{"compound": "Sn on the Zn site at the 180° domain boundary on the (21-30) plane in wurtzite ZnO", "system": "kinked IDB*, kink spacing 2½ cells, migrating by kink motion, charge state +2, one defect per 89 Å² of wall", "method": "r²SCAN on r²SCAN+rVV10 geometries", "remark": "not checked against measurements; uncorrected for its images' field, which can attract the wall", "domain-wall binding energy of the defect (positive = bound) [eV]": 0.294, "absolute difference in defect energy between the two domains [eV]": 0.000}
{"compound": "associated pair of Mg-on-Ga and Hf-on-Ga defects in wurtzite GaN, located at the 180° domain wall with wall plane (21-30)", "system": "kinked IDB*, kink spacing 2½ cells, migrating by kink motion, charge state 0, defect at fractional coordinates (0.333, 0.667, 0) and (-0.667, -0.333, 0) of the nonpolar parent cell, one defect per 87 Å² of wall", "method": "LDA on r²SCAN+rVV10 geometries", "remark": "not checked against measurements", "domain-wall binding energy of the defect (positive = bound) [eV]": 0.140, "absolute difference in defect energy between the two domains [eV]": 0.000}